DFT results

Task: estimate the r2SCAN+rVV10 result for non-polar orthorhombic (Pbcn) HfO2 with Zr on 25% of the cation sites, with the dopants filling adjacent cation planes in turn, normal to the polar phase's a axis (Hf24Zr8O64 supercell, cell shape and volume relaxed to zero stress) (remark: not checked against measurements).
Answer: energy referenced to the polar Pca21 structure 78.0 meV per formula unit

Task: estimate the HSE06 on r2SCAN+rVV10 geometries result for non-polar orthorhombic (Pbcn) HfO2 with Yb on 6.25% of the cation sites and compensating vacancies on 1.56% of the O sites (stress-free, one quasi-random Hf30Yb2O63 cell) (remark: not checked against measurements).
Answer: energy referenced to the polar Pca21 structure 30.0 meV per formula unit

Q: What does LDA give for Sn-doped tetragonal HfO2 (P42/nmc) with 6.25% of the cation sites substituted (zero pressure, one Hf30Sn2O64 SQS) (remark: the same calculation in r2SCAN+rVV10 missed its lab check)?
A: The energy referenced to the polar Pca21 structure is 63.0 meV per formula unit.

Q: What does LDA give for t-phase (P42/nmc) HfO2 with Si dopants on 3.12% of cation sites and non-charge-compensating vacancies on 3.12% of O sites (zero pressure, one Hf31SiO62 SQS) (remark: the same calculation in r2SCAN+rVV10 missed its lab check)?
A: The energy referenced to the polar Pca21 structure is 28.0 meV per formula unit.

Q: What does r2SCAN+rVV10 give for monoclinic (P21/c) Hf0.5Zr0.5O2 with Y on 6.25% of the cation sites, Ge on 3.12% of the cation sites and compensating vacancies on 1.56% of the O sites (stress-free, one quasi-random Zr15Hf14Y2GeO63 cell) (remark: not checked against measurements)?
A: The energy referenced to the polar Pca21 structure is -25.5 meV per formula unit.

Q: What does PBEsol give for monoclinic (P21/c) HfO2 with Al on 6.25% of the cation sites, Ti on 3.12% of the cation sites and compensating vacancies on 1.56% of the O sites (stress-free, one quasi-random Hf29Al2TiO63 cell) (remark: not checked against measurements)?
A: The energy referenced to the polar Pca21 structure is -52.3 meV per formula unit.

Q: What does r2SCAN give for nitrogen-doped t-ZrO2 (P42/nmc), anion-site dopant fraction 3.12%, compensating oxygen-vacancy fraction 1.56% of O sites (Zr32O61N2 supercell, cell shape and volume relaxed to zero stress) (remark: the same calculation in r2SCAN+rVV10 missed its lab check)?
A: The energy referenced to the polar Pca21 structure is 16.7 meV per formula unit.

Task: estimate the r2SCAN result for Hf0.5Zr0.5O2 in the antipolar Pbca structure, dual-substituted on the cation sublattice with 12.5% Ga and 12.5% Ta (zero pressure, one Hf12Zr12Ga4Ta4O64 SQS) (remark: not checked against measurements).
Answer: energy referenced to the polar Pca21 structure 25.1 meV per formula unit

Q: What does r2SCAN+rVV10 give for monoclinic ZrO2 (P21/c) alloyed with Ga and Nb at 3.12% and 3.12% of the metal sites, respectively (zero pressure, one Zr30GaNbO64 SQS) (remark: not checked against measurements)?
A: The energy referenced to the polar Pca21 structure is -34.0 meV per formula unit.

Task: estimate the HSE06 on r2SCAN+rVV10 geometries result for tetragonal (P42/nmc) ZrO2 co-doped with 12.5 at.% Y and 12.5 at.% Ta (cation basis) (zero pressure, one Zr24Y4Ta4O64 SQS) (remark: the same calculation in r2SCAN+rVV10 missed its lab check).
Answer: energy referenced to the polar Pca21 structure -7.0 meV per formula unit

Q: What does r2SCAN give for Sb-doped antipolar orthorhombic Pbca Hf0.5Zr0.5O2 with 12.5% Sb on the cation sites and 3.12% charge-compensating O vacancies on the O sites (zero pressure, one Hf14Zr14Sb4O62 SQS) (remark: not checked against measurements)?
A: The energy referenced to the polar Pca21 structure is 21.1 meV per formula unit.

Q: What does r2SCAN+rVV10 give for tetragonal (P42/nmc) HfO2 with Al on 12.5% of the cation sites and compensating vacancies on 3.12% of the O sites, with the dopants filling adjacent cation planes in turn, normal to the polar phase's b axis (stress-free, Hf28Al4O62 cell) (remark: this method missed its lab check)?
A: The energy referenced to the polar Pca21 structure is -5.5 meV per formula unit.

Task: estimate the LDA result for tetragonal (P42/nmc) HfO2 with Y on 6.25% of the cation sites and compensating vacancies on 1.56% of the O sites, with the dopants filling adjacent cation planes in turn, normal to the polar phase's b axis (stress-free, Hf30Y2O63 cell) (remark: the same calculation in r2SCAN+rVV10 missed its lab check; the tetragonal cell is distorted, and is tetragonal only on average).
Answer: energy referenced to the polar Pca21 structure 32.0 meV per formula unit

Task: estimate the r2SCAN result for Mn-doped antipolar orthorhombic Pbca Hf0.5Zr0.5O2 with 6.25% Mn on the cation sites and 3.12% charge-compensating O vacancies on the O sites (zero pressure, one Hf15Zr15Mn2O62 SQS) (remark: not checked against measurements).
Answer: energy referenced to the polar Pca21 structure -11.8 meV per formula unit

Task: estimate the HSE06 on r2SCAN+rVV10 geometries result for tetragonal (P42/nmc) Hf0.5Zr0.5O2 with Y on 6.25% of the cation sites, Ce on 3.12% of the cation sites and compensating vacancies on 1.56% of the O sites (stress-free, one quasi-random Zr15Hf14Y2CeO63 cell) (remark: the same calculation in r2SCAN+rVV10 missed its lab check).
Answer: energy referenced to the polar Pca21 structure 16.5 meV per formula unit

Q: What does LDA give for antipolar orthorhombic (Pbca) ZrO2 with Ge on 12.5% of the cation sites, with the dopants clustered on neighbouring sites (Zr28Ge4O64 supercell, cell shape and volume relaxed to zero stress) (remark: not checked against measurements)?
A: The energy referenced to the polar Pca21 structure is 52.1 meV per formula unit.

Task: estimate the LDA result for Al-doped antipolar orthorhombic Pbca HfO2 with 18.8% Al on the cation sites and 4.69% charge-compensating O vacancies on the O sites (zero pressure, one Hf26Al6O61 SQS) (remark: not checked against measurements; the polar phase is strongly distorted).
Answer: energy referenced to the polar Pca21 structure -11.1 meV per formula unit

Task: estimate the LDA result for B-doped antipolar orthorhombic Pbca HfO2 with 12.5% B on the cation sites and 3.12% charge-compensating O vacancies on the O sites (zero pressure, one Hf28B4O62 SQS) (remark: not checked against measurements).
Answer: energy referenced to the polar Pca21 structure -6.9 meV per formula unit

Task: estimate the r2SCAN result for In/Nb co-doped orthorhombic Pbcn Hf0.5Zr0.5O2 with 12.5% In and 12.5% Nb on the cation sites (zero pressure, one Hf12Zr12In4Nb4O64 SQS) (remark: not checked against measurements).
Answer: energy referenced to the polar Pca21 structure 3.5 meV per formula unit

Q: What does r2SCAN give for tetragonal (P42/nmc) HfO2 co-doped with 6.25 at.% Sc and 6.25 at.% Nb (cation basis) (zero pressure, one Hf28Sc2Nb2O64 SQS) (remark: the same calculation in r2SCAN+rVV10 missed its lab check)?
A: The energy referenced to the polar Pca21 structure is 67.2 meV per formula unit.

Task: estimate the r2SCAN result for monoclinic (P21/c) ZrO2 with Y on 12.5% of the cation sites and compensating vacancies on 3.12% of the O sites, with the dopants clustered on neighbouring sites (Zr28Y4O62 supercell, cell shape and volume relaxed to zero stress) (remark: not checked against measurements; the polar phase is strongly distorted).
Answer: energy referenced to the polar Pca21 structure -31.4 meV per formula unit

Task: estimate the HSE06 on r2SCAN+rVV10 geometries result for tetragonal P42/nmc Hf0.5Zr0.5O2 with Be substituting 3.12% of the cation sites and charge-compensating vacancies on 1.56% of the O sites (zero pressure, one Zr16Hf15BeO63 SQS) (remark: the same calculation in r2SCAN+rVV10 missed its lab check).
Answer: energy referenced to the polar Pca21 structure 20.5 meV per formula unit

Q: What does r2SCAN give for tetragonal P42/nmc ZrO2 with Co substituting 3.12% of the cation sites and charge-compensating vacancies on 1.56% of the O sites (zero pressure, one Zr31CoO63 SQS) (remark: the same calculation in r2SCAN+rVV10 missed its lab check)?
A: The energy referenced to the polar Pca21 structure is 20.1 meV per formula unit.

Q: What does r2SCAN give for tetragonal (P42/nmc) HfO2 with Fe on 6.25% of the cation sites and compensating vacancies on 1.56% of the O sites (stress-free, one quasi-random Hf30Fe2O63 cell) (remark: the same calculation in r2SCAN+rVV10 missed its lab check; the tetragonal cell is distorted, and is tetragonal only on average)?
A: The energy referenced to the polar Pca21 structure is 31.4 meV per formula unit.